DFT results

r2SCAN+U+rVV10 predicts that CoAgCsCl4 (P21/m) has a Co–Cl nearest-neighbor distance of 2.25 Å, an Ag–Cl nearest-neighbor distance of 2.55 Å and a Cs–Cl nearest-neighbor distance of 3.32 Å.

r2SCAN meta-GGA gives InZr2 (C2/m) a Zr–Zr nearest-neighbor distance of 3.08 Å and a Zr–In nearest-neighbor distance of 3.09 Å.

r2SCAN meta-GGA predicts that Ga2Ag4Ca (R-3m) has an Ag–Ga nearest-neighbor distance of 2.64 Å and a Ca–Ga nearest-neighbor distance of 3.20 Å.

r2SCAN meta-GGA gives Sc2GeC (P63/mmc) a Sc–C nearest-neighbor distance of 2.28 Å and a Sc–Ge nearest-neighbor distance of 2.96 Å.

r2SCAN meta-GGA predicts that MgInRhO4 (P4122) has an In–O nearest-neighbor distance of 2.05 Å, a Rh–O nearest-neighbor distance of 2.05 Å and a Mg–O nearest-neighbor distance of 2.07 Å.

r2SCAN meta-GGA predicts that Sn2Pd2Ca (P4/nmm) has a Pd–Sn nearest-neighbor distance of 2.61 Å and a Ca–Sn nearest-neighbor distance of 3.44 Å.

r2SCAN meta-GGA predicts that PdLa2O4 (Cmce) has a Pd–O nearest-neighbor distance of 2.06 Å and a La–O nearest-neighbor distance of 2.36 Å.

r2SCAN+U gives RhCo2Sr3O9 (C2) a Co–O nearest-neighbor distance of 1.82 Å, a Rh–O nearest-neighbor distance of 1.91 Å and a Sr–O nearest-neighbor distance of 2.68 Å.